* gaseous Fe(C2Me2)(CO)4, name: (2-butyne)tetracarbonyliron: r²SCAN-D4//ωB97X-D3(BJ) (remark: not checked against measurements; the double hybrid and the other functionals disagree) adiabatic ionization energy 7.40 eV, adiabatic EA (anion relaxes to weakly associated fragments) 1.45 eV
* gaseous GaCl2(hmds), name: (bis(trimethylsilyl)amido)dichlorogallium: B2GP-PLYP-D3(BJ)//ωB97X-D3(BJ) (remark: not checked against measurements) adiabatic ionization energy 8.49 eV, adiabatic electron affinity 1.38 eV, anion vertical detachment energy 2.84 eV
* gaseous CoCp(CO)(CNMe), name: carbonyl(cyclopentadienyl)(methyl isocyanide)cobalt: r²SCAN-D4//ωB97X-D3(BJ) (remark: not checked against measurements; the double hybrid and the other functionals disagree) adiabatic ionization energy 6.37 eV, adiabatic electron affinity 0.26 eV
* gaseous Co(CO)2(PMe3), name: dicarbonyl(trimethylphosphine)cobalt: ωB97M-V//ωB97X-D3(BJ) (remark: not checked against measurements) adiabatic ionization energy 5.71 eV
* gaseous Ta(CH2SiMe3)Cl3, name: trichloro(trimethylsilylmethyl)tantalum: ωB97M-V//ωB97X-D3(BJ) (remark: not checked against measurements) adiabatic ionization energy 6.50 eV
* gaseous SeCl(NHtBu), name: (tert-butylamido)chloroselenium: ωB97M-V//ωB97X-D3(BJ) (remark: not checked against measurements; the ion is at best metastable) adiabatic ionization energy 8.10 eV
* gaseous Se(NH2)(NHtBu), name: amido(tert-butylamido)selenium: r²SCAN-D4//ωB97X-D3(BJ) (remark: not checked against measurements; the ion is at best metastable) adiabatic ionization energy 7.18 eV, adiabatic electron affinity 0.11 eV, anion vertical detachment energy 1.37 eV
* gaseous BMe2(CH2Ph), name: (benzyl)dimethylborane: r²SCAN-D4//ωB97X-D3(BJ) adiabatic ionization energy 7.98 eV
* gaseous Cu(hfac)2, name: bis(hexafluoroacetylacetonato)copper: ωB97M-V//ωB97X-D3(BJ) (remark: not checked against measurements; a ground state's spin is unsure) adiabatic ionization energy 9.52 eV